Computed values

MACE-MPA-0 (machine-learned potential) predicts that a (101)-oriented Mg₂PdSn₂ surface [I4₁/amd] (9.1 Å film) has a specific surface energy of 0.65 J/m^2.

DFT-LDA gives a (112̄0)-oriented PdNi₃ surface [R3̄m] (3.9 Å film) (remark: doubtful: it includes the strain energy of another functional's geometry) a specific surface energy of 2.87 J/m^2.

optB86b-vdW gives a (110)-oriented WMoSi₂ surface [P4mm] (6.7 Å film) (remark: doubtful: it includes the strain energy of another functional's geometry) a specific surface energy of 2.46 J/m^2.

r²SCAN gives a (010)-oriented Mg₃Ga₂Al surface [Ibam] (21.3 Å film) a specific surface energy of 0.71 J/m^2.

CHGNet 0.3.0+D3(BJ) (machine-learned potential) predicts that the (010) surface of CdZn3Te4 [Cm] (4.4 Å film) has a specific surface energy of 0.26 J/m^2.

PET-MAD-S 1.6 (machine-learned potential) gives the (010) surface of InGa3AsSb3 [Cm] (8.3 Å film) a specific surface energy of 0.37 J/m^2.

GGA-PBEsol predicts that a (010)-oriented Sc₃GaAlN₅ surface [Imm2] (8.8 Å film) has a specific surface energy of 1.12 J/m^2.

GGA-PBEsol predicts that a (100)-oriented CaMnFeSi₂ surface [I4̄m2] (7.7 Å film) has a specific surface energy of 1.89 J/m^2.

PET-MAD-S 1.6 (machine-learned potential) predicts that a (110)-oriented Sr₂MgBi₂ surface [Cmc2₁] (4.7 Å film) has a specific surface energy of 0.61 J/m^2.

r²SCAN predicts that a (110)-oriented Zr₄CoAg surface [P4/mmm] (4.5 Å film) (remark: doubtful: it includes the strain energy of another functional's geometry) has a specific surface energy of 1.71 J/m^2.

r²SCAN predicts that a (100)-oriented Ti₆MoCu surface [I4/mmm] (8.6 Å film) has a specific surface energy of 1.88 J/m^2.

DFT-LDA gives a (001)-oriented β-bismuth iron oxide surface [Pnma] (10.7 Å film) (remark: not the ground state; doubtful: it includes the strain energy of another functional's geometry) a specific surface energy of 1.29 J/m^2.

MACE-MPA-0 (machine-learned potential) gives a (010)-oriented Sc₂Pt₄AlGe surface [Amm2] (5.3 Å film) a specific surface energy of 1.57 J/m^2.

HISS predicts that a (001)-oriented MgRh₂Si surface [Cmcm] (7.0 Å film) (remark: doubtful: it includes the strain energy of another functional's geometry) has a specific surface energy of 1.86 J/m^2.

DFT-LDA predicts that the (112̄0) facet of Cs₂PtF₆ (caesium hexafluoroplatinate(IV)) [P3̄m1] (9.3 Å film) has a specific surface energy of 0.49 J/m^2.

SevenNet-0 (machine-learned potential) predicts that the (100) surface of GdCuOSe [P4/nmm] (7.8 Å film) has a specific surface energy of 0.76 J/m^2.

GGA-PBEsol predicts that a (100)-oriented AcZn₂VN₄ surface [I4̄2m] (8.0 Å film) has a specific surface energy of 1.41 J/m^2.

SevenNet-l3i5 (machine-learned potential) predicts that a (010)-oriented RhGeO₄ surface [Cmmm] (12.6 Å film) has a specific surface energy of 1.12 J/m^2.

HSE predicts that a (101̄1)-oriented HfNiSi surface [R3̄m] (7.0 Å film) (remark: doubtful: it includes the strain energy of another functional's geometry) has a specific surface energy of 2.13 J/m^2.

r2SCAN+SOC predicts that a (100)-oriented CaPt₃Si surface [I4mm] (8.0 Å film) (remark: doubtful: it includes the strain energy of another functional's geometry) has a specific surface energy of 1.48 J/m^2.

PET-OMat-S (machine-learned potential) predicts that a (101)-oriented HfTa₄Si₃ surface [I4/mcm] (9.0 Å film) has a specific surface energy of 1.92 J/m^2.

PET-OMat-S (machine-learned potential) gives a (110)-oriented Sc₂FeAg surface [P4/mmm] (4.4 Å film) a specific surface energy of 1.04 J/m^2.

EAM (force field) predicts that a (100)-oriented ZrNi₂Al₅ surface [I4/mmm] (8.0 Å film) has a specific surface energy of 1.13 J/m^2.

r2SCAN+SOC predicts that a (101)-oriented Ba₄AgIn surface [P4/mmm] (7.9 Å film) (remark: doubtful: it includes the strain energy of another functional's geometry) has a specific surface energy of 0.39 J/m^2.

HISS predicts that a (101)-oriented TaNb₉ surface [P4/mmm] (9.6 Å film) (remark: doubtful: it includes the strain energy of another functional's geometry) has a specific surface energy of 2.54 J/m^2.

r2SCAN+SOC gives a (100)-oriented Lu₂TlF₇ surface [Cmmm] (6.9 Å film) (remark: doubtful: it includes the strain energy of another functional's geometry) a specific surface energy of 0.50 J/m^2.

HSEsol predicts that a (100)-oriented BeCd₃S₄ surface [I4̄2m] (11.2 Å film) (remark: doubtful: it includes the strain energy of another functional's geometry) has a specific surface energy of 1.16 J/m^2.

optB88-vdW gives a (110)-oriented Hf₄CN surface [I4₁md] (8.0 Å film) (remark: doubtful: it includes the strain energy of another functional's geometry) a specific surface energy of 2.66 J/m^2.

MACE-MPA-0 (machine-learned potential) gives a (010)-oriented Sr₃Au₂Ga₄ surface [C2/m] (9.0 Å film) a specific surface energy of 0.75 J/m^2.

GGA-PBEsol gives a (100)-oriented K₂TlPO₄ surface [Imm2] (8.5 Å film) a specific surface energy of 0.45 J/m^2.

rMS-RPBEl predicts that a (010)-oriented CaPtGa₂ surface [Cmcm] (15.1 Å film) (remark: doubtful: it includes the strain energy of another functional's geometry) has a specific surface energy of 0.81 J/m^2.

GGA-PBEsol gives a (001)-oriented FeCo₄Ni₄ surface [I4/mmm] (6.9 Å film) a specific surface energy of 2.85 J/m^2.